{"compound": "InGaZnO4", "space_group": "P2/m", "system": "Zn on Ga's site next to a vacancy of Ga, with its cations ordered, net spin 3 μB at charge +1 and 2 μB at charge 0, in a metastable form at charge +1", "method": "HSE06 + one-dimensional multiphonon theory", "remark": "the same atoms are lower as another defect; the carrier changes its orbital on the way; from an extrapolated curve; such values missed their lab check badly, and real capture can be far faster", "direct non-radiative multiphonon capture cross-section for holes at 300 K, defect initially in charge state 0 [cm²]": 3.7e-15, "direct non-radiative multiphonon capture cross-section for holes at 150 K, defect initially in charge state 0 [cm²]": 5.2e-15, "direct non-radiative multiphonon capture cross-section for holes at 450 K, defect initially in charge state 0 [cm²]": 3e-15, "direct multiphonon hole capture coefficient at 300 K for the defect in charge state 0 [cm³/s]": 3e-08, "apparent activation energy Eσ for hole capture at charge 0, from the cross-section near 300 K [eV]": -0.01}